DFT results

Task: estimate the r2SCAN on PBEsol geometries result for randomly placed Y vacancies in Al2Y in Fd-3m (5.9 per 100 lattice sites, or 18% of the Y sites).
Answer: density of states at the Fermi level 0.46 states/(eV atom)

Q: What does rev-vdW-DF2//r2SCAN+rVV10 give for Cl2 adsorbed on amorphous SiO2 with 4.1 Si-CH3 per nm² (coverage 0.69 per nm², reacted: split into CH3Cl (with CH3 from the surface, unbound) and Cl (on Si), 1 Cl-Cl bond opened) (remark: not checked against measurements; one small patch, and a learned potential made the glass; other products may be lower)?
A: The energy change on reactive adsorption of the gas-phase molecule (negative if exothermic) is -3.40 eV.

Q: What does r2SCAN ΔSCF on r2SCAN+rVV10 geometries give for a surface Ti atom (bonded to 3 O, and to Cl of the adsorbate; 0.6 Å above the adsorbate-free surface's top heavy atom) beside adsorbed atomic Cl on TiN(111) with a complete O monolayer at the would-be N positions and 1/3 ML of H bound to O (at a coverage of 1.08/nm²) (remark: its lab check passed, but had no case like this; an idealized termination; a bond of the surface opens)?
A: The Ti 2p3/2 core-level shift with respect to the substrate line is 0.98 eV, the Ti 2p3/2 core-level shift excluding final-state screening, relative to the same line of the substrate is 1.40 eV and the screening component of the substrate-referenced titanium 2p3/2 binding-energy shift is -0.42 eV.

Q: What does PBE0-D3(BJ)//ωB97X-D3(BJ) give for the reaction CBrI2(g) + e⁻ → CI2⁺(g) + Br(g) + 2e⁻ (remark: not checked against measurements)?
A: The 0 K thermochemical threshold energy is 10.67 eV.

Task: estimate the ωB97M-V//ωB97X-D3(BJ) result for the gas-phase dissociative ionization e⁻ + AlH2(SH) → AlH2⁺ + SH + 2 e⁻ (remark: not checked against measurements).
Answer: 0 K thermochemical threshold energy 11.15 eV

Q: What does scalar-relativistic r2SCAN give for an isolated Ag⁰–Ta⁰ atom pair (putative electronic ground state)?
A: The energy difference ΔE between the second-lowest and lowest electronic configurations found at a separation of 0.45 Å is 0.31 eV, the energy difference ΔE between the second-lowest and lowest electronic configurations found at a separation of 0.5 Å is 0.51 eV, the energy difference ΔE between the second-lowest and lowest electronic configurations found at a separation of 0.6 Å is 0.66 eV, the energy difference ΔE between the second-lowest and lowest electronic configurations found at a separation of 0.7 Å is 0.22 eV, the energy difference ΔE between the second-lowest and lowest electronic configurations found at a separation of 0.8 Å is 0.66 eV and the energy difference ΔE between the second-lowest and lowest electronic configurations found at a separation of 0.9 Å is 0.90 eV.

Task: estimate the r2SCAN+rVV10 result for the reaction Si-C + HF → Si-F + H-C of one molecule with one Si-C bond in silicon oxycarbide (amorphous, 9 at% C, 0 at% H, model formula Si42C10O64) (at one 1.98 Å bond picked for a low product, with the attacked Si bonded to 3 O and 1 C, and the leaving C to 4 Si at angles of 108°, 108° and 120° to the bond, in the product) (remark: the glass is a bond-switching model).
Answer: Bader charge on the attacked Si atom 3.26 e, net atomic charge of the leaving C from Bader analysis -2.16 e, Bader effective charge of the F atom originating from the molecule -0.87 e and Bader charge q(H) of the transferred atom 0.07 e

Q: What does optB88-vdW//r2SCAN+rVV10 give for HfCl4 adsorbed on a full inhibitor layer of butanethiol (bound by BuSH → C4H9* + S* + ½ H2; 2.7 per nm²) on bare W(110) (1.48 nm² cell) (remark: not checked against measurements)?
A: The molecular adsorption energy (negative if bound) is -0.72 eV.

Task: estimate the HSE06 on r2SCAN geometries result for an O atom (bonded to 1 In, 1 Ga and 2 Zn; 3.16 Å from the defect) at an O vacancy (charge +2; the missing O was bonded to 3 In and 1 Zn; nearest metals Zn at 1.9 Å, In at 1.9 Å, In at 2.6 Å, In at 2.9 Å and In at 3.0 Å) in amorphous 3:1:2 indium-gallium-zinc oxide (remark: such values missed their lab check; a learned potential made the glass).
Answer: ¹⁷O quadrupole coupling C_Q (eQV_zz/h) -3.41 MHz

Task: estimate the ωB97X-D3(BJ) result for gaseous IrH(PF3)3⁺ (doublet, cation of: hydridotris(trifluorophosphine)iridium).
Answer: largest P–Ir–P bond angle 162 °

Task: estimate the PBEsol on rescaled r2SCAN geometries result for a freestanding 0.91-nm-thick (110)-oriented thin film of WSi2 in I4/mmm, No. 139 (conduction along [1-10] at 300 K, 4 atomic planes thick) (remark: not checked against measurements).
Answer: ballistic conductance per width G/W at -0.2 eV relative to the Fermi level 7.91 G₀/nm, ballistic conductance per width G/W at -0.1 eV relative to the Fermi level 7.45 G₀/nm, ballistic conductance per width G/W at +0.1 eV relative to the Fermi level 6.17 G₀/nm and ballistic conductance per width G/W at +0.2 eV relative to the Fermi level 6.42 G₀/nm

Task: estimate the r2SCAN+SOC + Boltzmann transport with a constant mean free path result for YPdGe in Imm2, No. 44 (at the r2SCAN equilibrium geometry, lattice constants ordered a < c < b) (remark: the same calculation in r2SCAN missed its lab check; so anisotropic that a polycrystal's value can lie far from the mean).
Answer: ordinary R_H at 295 K (H ∥ a, low-field limit, negative if electron-like) 0.488 ×10⁻¹⁰ m³/C, normal Hall coefficient at 295 K (low field along b, negative for n-type conduction) 6.87 ×10⁻¹⁰ m³/C, R_H (ordinary, B → 0, B ∥ c, T = 295 K, negative if electron-like) 6.72 ×10⁻¹⁰ m³/C and direction-averaged ordinary low-field Hall coefficient R_H at 295 K (negative for electrons) 4.69 ×10⁻¹⁰ m³/C

Task: estimate the r2SCAN + Boltzmann transport with a constant mean free path result for BaRu3Sn6 in Cmcm (r2SCAN structure, axes c < a < b) (remark: not checked against measurements).
Answer: three-axis average of the transverse orbital MR at a field-mean free path product of 100 T nm 2.8 %, three-axis average of the transverse orbital MR at a field-mean free path product of 1000 T nm 97 %, longitudinal orbital MR ratio [ρ(B) − ρ(0)]/ρ(0) at Bℓ = 100 T nm, three-axis mean 0.93 % and longitudinal orbital MR ratio [ρ(B) − ρ(0)]/ρ(0) at Bℓ = 1000 T nm, three-axis mean 16 %

Q: What does ωB97M-V/SMD//B3LYP-D4 with no outer waters give for the aqueous conversion of [Hf(C5H7O2)(OH)3(H2O)] (distorted octahedral, singlet, ligand bound by 2 carbonyl O) to [Hf(C5H7O2)(OH)3] (trigonal bipyramidal, singlet, ligand bound by 2 carbonyl O) (balanced by liquid water; ligand, in any protonation state: acetylacetonate) (remark: not checked against measurements)?
A: The change in standard Gibbs free energy at 25 °C is 22.9 kJ/mol.

Q: What does r2SCAN+rVV10 give for a free-standing (001) slab of monoclinic (P21/c) HfO2 with 8 cation layers (F substituted for O at 2 F per O, 2 O replaced per 26 Å² on each face) (remark: not checked against measurements)?
A: The surface stress f_xx (x along the 5.09 Å cell edge, tensile > 0) is -0.77 N/m, the surface stress f_⊥ (perpendicular to the 5.09 Å cell edge, positive for tension) is -0.30 N/m and the absolute off-diagonal component of the surface stress tensor, with one axis along the 5.09 Å cell edge is 1.40 N/m.

Task: estimate the RPBE ΔSCF on r2SCAN+rVV10 geometries result for a Cl atom (bonded to Sn, and to Ru of the surface; Cl-Sn 2.78 Å, Cl-surface Ru 2.40 Å) of intact adsorbed SnCl4 on clean RuAl(110) surface (at a coverage of 1.00/nm²) (remark: not checked against measurements; partly dissociated, with a bond stretched by over 18%; at best metastable, as a reacted form is lower).
Answer: Cl 2p3/2 BE shift (after adding the work function of the surface without adsorbates, reference: Cl attached to Sn in SnCl4 vapor) -3.90 eV